First-principles data

Ta-Co-Ga compound Ta2Co9Ga (space group P-3m1, #164); r2SCAN; net spin moment: 0.7 μB/atom
Mg2Hg7Se2S7 (space group Imm2, #44); r2SCAN+rVV10; shear modulus: 14 GPa; elastic modulus: 39 GPa
KSbTe2 (space group Fd-3m); r2SCAN+rVV10; computed electronic band gap: 1.1 eV
Ta-Fe-Os-Al compound Ta2FeOsAl2 (space group P21/m, #11), (11-1) facet; r2SCAN; γ_surf: 2.6 J/m2